DFT results

Crystal & Space group & System & Method & Remark & Result \\
\hline
the gas-phase reaction AlMeF2 → AlMeF + F & - & - & a collision-limit estimate on ωB97M(2)//PBE0-D3(BJ) & not checked against measurements & upper-limit estimate of log10(k∞ / s⁻¹) at T = 200 °C -55.2; upper-limit estimate of log10(k∞ / s⁻¹) at T = 300 °C -42.6; upper-limit estimate of log10(k∞ / s⁻¹) at T = 400 °C -33.7 \\
C5H5Co(CO)2 on clean Al(111) & - & coverage 0.91 per nm², intact & r2SCAN+rVV10 & partly dissociated, with a bond stretched by over 18%; some Bader basins are ill defined & net charge of the adsorbed species by Bader partitioning -2.23 e \\
monoclinic HfO₂ & - & substitutional Ti impurity at the Hf site adjacent to N at an interstitial site (Ti(Hf)–Nᵢ), net spin 0 μB at charge -1 and 1 μB at charge -2, in a metastable form at charge -2 & HISS & one charge is never the lowest (negative U); the host also self-traps holes; such values missed their lab check & Eem for hole capture at q = -2 (vertical, if radiative) 3.24 eV; vertical optical ionization energy, hole to the valence band, initial charge state -1 5.58 eV \\
zinc-blende InP & - & H at an interstitial site (Hᵢ), charge 0, spin 1/2, about C3v symmetry, nucleus: P with 4 In at 2.55 to 2.58 Å, 2.58 Å from the atom with the most spin, mean of 3 alike & PBEsol on HSE06 geometries & this charge is never the stable one & local spin population from Voronoi analysis 0.066 electrons \\
beta-Ga₂O₃ & - & substitutional Al impurity at the Ga site adjacent to a substitutional Fe impurity at the Ga site (Al(Ga)–Fe(Ga)), charge 0, spin 5/2, on the Ga site with 6 O at a mean 2.00 Å and the Ga site with 6 O at a mean 2.00 Å, about C1 symmetry, nucleus: Ga with 4 O at 1.83 to 1.86 Å, 3.3 Å from the atom with the most spin & PBEsol on HSE06 geometries & the isotropic part lacks core polarization & isotropic hyperfine parameter a(⁶⁹Ga) 9.05 MHz; Ga-69 dipolar hyperfine constant A_dip (A∥ = A_iso + 2A_dip) 0.91 MHz \\
Ru & Fm3̄m & in uniaxial strain normal to (100), lateral lattice held & PBEsol & past the first instability in r2SCAN & Cauchy stress at 27% tensile strain 59.1 GPa; Cauchy stress at 30% tensile strain 58.2 GPa; Cauchy stress at 33% tensile strain 56.7 GPa \\
silanol-terminated SiO₂ (α-cristobalite, (101) face) with 4.9 single ≡Si–OH sites per nm² & - & N atom (bonded to 2 C and Mg; accepting an H bond from O; one of 4 alike) of intact adsorbed bis(N,N'-diisopropylacetamidinato)magnesium, coverage 0.61 per nm² & r2SCAN on r2SCAN+rVV10 geometries & at best metastable, as a reacted form is lower & ground-state q_Bader(N) -1.39 e; Q_Bader of N (final state, incl. core-hole charge) -1.25 e; Bader electrons gained by the adsorbate upon core-hole creation (overestimates the charge transfer) 0.11; spread of initial-state N 1s binding-energy shifts over like sites (maximum minus minimum) 0.11 eV \\
GaN(0001) covered with ¾ Cl per top-layer Ga & - & one impact of a neutral 50 eV Ar atom, incident along the normal, on a line that passes 1.65 Å from Cl 1.8 Å above the top and 1.91 Å from Cl 1.8 Å above the top, slab at 0 K & r2SCAN molecular dynamics & one trajectory, not a mean & max. Ar depth relative to the highest host atom (positive below, negative above) -1.15 Å; closest-approach distance r_min of the projectile to any chlorine atom 1.86 Å; closest-approach distance r_min of the projectile to any gallium atom 1.36 Å; closest-approach distance r_min of the projectile to any nitrogen atom 2.43 Å \\
reaction Al(dmap)* → Al* + dmap* on Al-terminated Ni2Al3(10-11) & - & dmap: 1-dimethylamino-2-propoxide & r2SCAN+rVV10//rev-vdW-DF2 & this method puts whole depositions too far uphill & energy of reaction with all species adsorbed separately -0.38 eV \\
Ge₄SeS₃ & P1̄ & substitutional C impurity at the S site (C(S)), an ordered alloy, on the 2i site with 3 Ge neighbours at a mean 2.43 Å & DD-RSH-CAM & a charge may not be stable & free-to-bound emission linewidth at room temperature (electron capture in charge state -1) 0.29 eV \\
surface-fluorinated monoclinic HfO₂(1̄11) (F coverage: 18.3 atoms/nm²) & - & reaction Hf(tfac)2* + 2 F* → Hf vacancy + HfF2(tfac)2(g) (tfac = trifluoroacetylacetonate) at a top Hf atom (originally bonded to 6 F; already out on the surface, 6.3 Å from its lattice site), in a rebuilt form of the surface, 1.31 nm² cell & r2SCAN+rVV10 & not checked against measurements; crowded by its periodic images; the surface has many rebuilt forms, and lower ones may exist; the surface is metastable, as it has a lower form & etch product desorption energy 3.80 eV \\
a-In₂O₃ & - & H atom (of a hydroxyl; nearest O at 0.973 and 2.64 Å; its O has In at 2.20 Å (which has 6 O), In at 2.26 Å (3 O), In at 2.44 Å (6 O)) at interstitial H (charge -1; as a hydroxyl; nearest metals In at 2.6 Å, In at 2.7 Å, In at 2.8 Å, In at 3.5 Å and In at 3.6 Å) & r2SCAN & such values missed their lab check, which had only other elements; a learned potential made the glass; the structure isn't a minimum in HSE06; it may ionize in a larger cell; metals trap two of the electrons, and in HSE06 such forms are almost never as stable as charge +1; includes a lasting rearrangement of the glass & quadrupolar coupling C_Q(²H) 0.284 MHz; EFG asymmetry parameter η 0.03 \\
Pb diffusion along the coincidence interface between Rh (111) and the Al-terminated (0001) face of α-Al₂O₃ & - & matched at 3:1 surface cells, rotated by 30°, Al2O3 strained by -2.2% and -2.2% & RPBE & the same calculation in r2SCAN missed its lab check; an idealized interface; the cell's two interfaces act on each other across the thin layer & segregation energy relative to the most stable site in bulk Rh (negative = favourable) -1.24 eV \\
O-for-N substitution at a threefold N bonded to three Ga, close to the HfO₂-on-GaN(0001) interface & - & 1.3 Å into the GaN from interface 2, the N face, (000-1), of GaN against HfO2 & r2SCAN & one site in one model; not checked against measurements & ΔE_pass vs. O₂ and N₂ molecules, Fermi level at the GaN midgap (exothermic < 0) -3.76 eV \\
amorphous In-Ga oxide (In:Ga = 1:1) & - & O atom (bonded to 1 In and 2 Ga; 1.87 Å from the defect) at an O vacancy (charge +2; the missing O was bonded to 3 Ga; nearest metals Ga at 2.0 Å, Ga at 2.2 Å, Ga at 2.3 Å, Ga at 3.2 Å and In at 3.5 Å) & HSE06 on r2SCAN geometries & such values missed their lab check; a learned potential made the glass & ¹⁷O quadrupolar coupling constant C_Q 6.05 MHz \\
non-crystalline Ga-Zn oxide of metal composition Ga:Zn = 5:1 & - & O atom (bonded to 3 Ga; 3.02 Å from the defect) at an O vacancy holding one H (charge -1; as H on metal; the missing O was bonded to 2 Ga and 1 Zn; nearest metals Ga at 1.6 Å, Ga at 1.6 Å, Zn at 2.3 Å, Ga at 2.9 Å and Ga at 3.1 Å) & LAK on r2SCAN geometries & such values missed their lab check; a learned potential made the glass; metals trap two of the electrons & ¹⁷O quadrupolar coupling constant C_Q 5.73 MHz \\